Q: What does PBEsol+DMFT give for TaNbS4 (C2/m)?
A: The maximum dynamically screened moment of a d shell in the paramagnetic state is 0.240 μB, the maximum short-time (τ = 0) d-shell moment is 1.693 μB and the quasiparticle mass enhancement 1/Z is 1.092.

Q: What does PBEsol give for a Sb-for-Te substitution in Pd2MnTe4 (I41/amd) (site fraction 1/16)?
A: The unit cell dimension a is 7.834 angstrom, the c is 11.05 angstrom, the avg. dopant–NN distance (4 neighbors) is 2.650 angstrom and the atomic volume change ΔΩ/Ω_0 is -0.206 %.

Q: What does HSE12s give for a Cd2HgTe3(010) slab (Cmc21) (thickness t = 11.9 Å)?
A: The calculated VBM–CBM gap is 1.69 eV.

Q: What does r2SCAN give for a Cs3VO2S2(100) slab (Imm2) (thickness t = 9.8 Å)?
A: The electron affinity (EA) is 2.45 eV.

Q: What does PBEsol give for the (010) facet of iridium diphosphide (IrP2) (P21/c) (thickness t = 8.7 Å)?
A: The surface energy σ is 2.00 J m⁻².

Q: What does N12 give for a Mg5Rh6Bi(010) slab (Cmmm) (thickness t = 13.2 Å) (remark: doubtful: it includes the strain energy of another functional's geometry)?
A: The surface energy σ is 1.82 J m⁻².

Task: estimate the PBEsol result for Sc8C2N2SeS3 (C2/m).
Answer: heat of formation -1.70 eV atom⁻¹

Q: What does PBEsol give for a neutral Si monovacancy (site 1 of 5) in MoSi5C6 (P3m1) (48-atom host supercell)?
A: The electronic density of states near the Fermi level (within about 0.4 eV) is 0.218 states/eV per atom.

Q: What does PET-OMat-S (machine-learned potential) give for CaCu2Al (R-3m)?
A: The lowest zone-centre optic mode frequency (negative when imaginary) is 114.8 cm⁻¹.

Task: estimate the PBEsol result for Nb2Ru6B (Fm-3m).
Answer: lowest zone-centre optic mode frequency (negative when imaginary) 122.5 cm⁻¹

Q: What does r2SCAN give for Ti8Si2C3N (Cm)?
A: The V/N is 12.5 Å^3/atom.

Q: What does HSE06+D3(BJ) give for ZrTa2Pt2Se10 (P-3m1)?
A: The electronic density of states near the Fermi level (within about 0.4 eV) is 0.231 states/eV per atom.

Task: estimate the PBEsol+DMFT result for a neutral Ir monovacancy in IrCoNi2Al4 (R-3m) (32-atom host supercell).
Answer: maximum dynamically screened moment of a d shell in the paramagnetic state 0.431 μB and maximum short-time (τ = 0) d-shell moment 1.361 μB

Q: What does PBEsol give for Y8Ge5Sn (I-4)?
A: The elastic tensor component C33 is 157.8 GPa, the elastic tensor component C44 is 36.48 GPa and the VRH Poisson's ratio is 0.245.

Q: What does HSE06 give for a Pt2AuZn7(11-20) slab (P3m1) (thickness t = 4.3 Å) (remark: doubtful)?
A: The electronic density of states near the Fermi level (within about 0.2 eV) is 0.288 states/eV per atom.

Task: estimate the PBEsol result for HfCoAl (P-62m).
Answer: heat of formation -0.58 eV atom⁻¹